{"compound": "Li2HgSiSTe3", "space_group": "Cm", "method": "TASK", "remark": "doubtful", "hole mass (harmonic mean over directions) [m_e]": 0.790}